TaY2LaO7 (#63), at 300 K
functional: r2SCAN
Λ_median of heat-carrying phonons: 27 nm
v_median of heat-carrying phonons: 3.1 km/s
median τ of heat-carrying phonons: 6.5 ps

Mg2NF (I41/amd), at 600 K
functional: r2SCAN
Λ_median of heat-carrying phonons: 21 nm
v_median of heat-carrying phonons: 5.2 km/s
median τ of heat-carrying phonons: 4.2 ps

T2-Al2MgC2 (#164), at 300 K
functional: r2SCAN
Λ_median of heat-carrying phonons: 29 nm
v_median of heat-carrying phonons: 6.1 km/s
median τ of heat-carrying phonons: 4.7 ps

clinoenstatite (magnesium metasilicate), at 600 K
functional: r2SCAN
Λ_median of heat-carrying phonons: 16 nm
v_median of heat-carrying phonons: 4.4 km/s
median τ of heat-carrying phonons: 2.9 ps

Sr3NaSbO6 (#167), at 300 K
functional: r2SCAN
Λ_median of heat-carrying phonons: 36 nm
v_median of heat-carrying phonons: 3.1 km/s
median τ of heat-carrying phonons: 9.7 ps

La2OS2 (Pnma), at 600 K
functional: r2SCAN
Λ_median of heat-carrying phonons: 13 nm
v_median of heat-carrying phonons: 2.2 km/s
median τ of heat-carrying phonons: 5.7 ps

CdBeGe2As4 (#82), at 600 K
functional: r2SCAN
Λ_median of heat-carrying phonons: 130 nm
v_median of heat-carrying phonons: 2.3 km/s
median τ of heat-carrying phonons: 49 ps

niobium(IV) oxide (NbO2) (#2), at 300 K
functional: r2SCAN
Λ_median of heat-carrying phonons: 32 nm
v_median of heat-carrying phonons: 3.3 km/s
median τ of heat-carrying phonons: 8.1 ps

FeMn2SbO6 (#14), at 300 K
functional: r2SCAN+U
Λ_median of heat-carrying phonons: 17 nm
v_median of heat-carrying phonons: 3.2 km/s
median τ of heat-carrying phonons: 5.1 ps

Sr6CdSn(BO3)6 (R-3), at 300 K
functional: r2SCAN
Λ_median of heat-carrying phonons: 24 nm
v_median of heat-carrying phonons: 2.9 km/s
median τ of heat-carrying phonons: 6.3 ps

V3NiO8 (#1), at 600 K
functional: r2SCAN+U
Λ_median of heat-carrying phonons: 13 nm
v_median of heat-carrying phonons: 3.6 km/s
median τ of heat-carrying phonons: 2.9 ps

UNa2TeO7 (#40), at 300 K
functional: r2SCAN
Λ_median of heat-carrying phonons: 13 nm
v_median of heat-carrying phonons: 2.5 km/s
median τ of heat-carrying phonons: 4.7 ps